Computed values

a shorted capacitor of wurtzite AlN (0001) between Al-ended CoAl(001) electrodes, 8 cation planes thick, CsCl-type CoAl strained to fit the film, abrupt single-domain model | r2SCAN+rVV10 (remark: not checked against measurements) | out-of-plane zero-field polarization of the structure in the film's middle (counted from the layered hexagonal structure) 138.2 μC/cm² | electric displacement field in the film's middle 141.0 μC/cm² | out-of-plane strain in the film's middle (relative to the bulk at the same in-plane lattice) 0.3 % | mean out-of-plane polar cation-anion offset in the bulk 0.59 Å
shorted metal-ferroelectric-metal structure of Pca2_1 Hf0.5Zr0.5O2(001) with W(110) as top and bottom electrodes, 8 cation planes thick, ordered alloy, bcc W strained to fit the film, abrupt single-domain model, polarization counted from cubic fluorite, with 1/2 O removed and 1/2 N added for each outermost cation at its top interface, polarized toward the top interface | r2SCAN+rVV10 (remark: not checked against measurements) | out-of-plane zero-field polarization of the structure in the film's middle (counted from cubic fluorite) 52.2 μC/cm² | electric displacement field in the film's middle 51.5 μC/cm² | out-of-plane strain in the film's middle (relative to the bulk at the same in-plane lattice) 0.0 % | mean out-of-plane polar cation-anion offset in the bulk 0.29 Å
a shorted capacitor of wurtzite AlN (0001) between NbN(110) electrodes, 8 cation planes thick, rock-salt NbN strained to fit the film, abrupt single-domain model | r2SCAN+rVV10 (remark: not checked against measurements) | out-of-plane zero-field polarization of the structure in the film's middle (counted from the layered hexagonal structure) 132.9 μC/cm² | electric displacement field in the film's middle 131.2 μC/cm² | out-of-plane strain in the film's middle (relative to the bulk at the same in-plane lattice) -0.2 % | mean out-of-plane polar cation-anion offset in the bulk 0.59 Å
shorted metal-ferroelectric-metal structure of Pca2_1 ZrO2(001) with V(110) as top and bottom electrodes, t = 8 cation planes, V (bcc) strained to film, abrupt, single-domain, P relative to Fm-3m fluorite | r2SCAN+rVV10 (remark: not checked against measurements; a band edge is near the Fermi level in r2SCAN+rVV10, so carriers may spill into the film) | out-of-plane zero-field polarization of the structure in the film's middle (counted from cubic fluorite) 47.0 μC/cm² | electric displacement field in the film's middle 45.2 μC/cm²